* monoclinic InGa2ScO6 [C2/c]: r²SCAN mean distance from In to its 6 nearest neighbours 2.192 Å
* monoclinic LaInSe3 [P21/m]: HSE mean distance from In to its 6 nearest neighbours 2.996 Å
* monoclinic BiInTlLaSe4 [P2/m]: r²SCAN mean distance from In to its 6 nearest neighbours 3.297 Å, mean distance from Tl to its 6 nearest neighbours 3.331 Å
* monoclinic InAl5Pt4 [Cm]: r²SCAN mean distance from In to its 6 nearest neighbours 2.758 Å, mean distance from Al to its 6 nearest neighbours 2.647 Å
* monoclinic Bi4InAlSe8 [P2/m]: GGA-PBEsol mean distance from In to its 6 nearest neighbours 2.767 Å, mean distance from Al to its 6 nearest neighbours 2.606 Å
* monoclinic GaIn2Ag3Se6 [C2/m]: GGA-PBEsol mean distance from In to its 6 nearest neighbours 2.779 Å, mean distance from Ga to its 6 nearest neighbours 2.655 Å
* orthorhombic In2ScY3N6 [Pmmm]: r²SCAN mean distance from In to its 6 nearest neighbours 2.374 Å
* monoclinic InAl3Sc4Y2N10 [C2/m]: r²SCAN mean distance from In to its 6 nearest neighbours 2.310 Å, mean distance from Al to its 6 nearest neighbours 2.157 Å
* monoclinic InYBi2O6 [Pc]: r²SCAN mean distance from In to its 6 nearest neighbours 2.202 Å, mean distance from Y to its 6 nearest neighbours 2.275 Å
* orthorhombic In2AlRhY3Ge2 [Ama2]: r²SCAN mean distance from In to its 6 nearest neighbours 2.858 Å
* orthorhombic InSc2Y3N6 [Pmm2]: r²SCAN mean distance from In to its 6 nearest neighbours 2.376 Å